DFT results

According to DFT-LDA, Ge2Sn3SiN8 (C2) (remark: doubtful: the cell and its end members may not have kept one structure) has an alloy formation enthalpy from the I-42d parent compounds GeSi<sub>2</sub>N<sub>4</sub> and GeSn<sub>2</sub>N<sub>4</sub> of 47.20 meV per atom.